First-principles data

molecular O2 interstitial defect in a-InGaZnO4 cooled at a rate of 270 K ps⁻¹, at a site beside a void where it rests at charge 0 as a triplet O2 molecule, with O bonded to no metal, and O bonded to In at 2.52 Å / r2SCAN (remark: a learned potential made the glass; not checked against measurements, and a related check on crystals missed; one site in one model) / (0/-) defect level below the bottom of the conduction band 0.44 eV
adsorbed SiF2 on TMS-capped α-cristobalite SiO2(101), 2.4 O-TMS/nm² and 2.4 OH/nm², coverage 0.61 per nm², intact / RPBE-D3//r²SCAN+rVV10 (remark: not checked against measurements; distant slab atoms move, so it may depend on the cell's size; one of several forms of this termination; at best metastable, as a reacted form is lower in r2SCAN+rVV10) / binding energy to the surface (negative if bound) -0.40 eV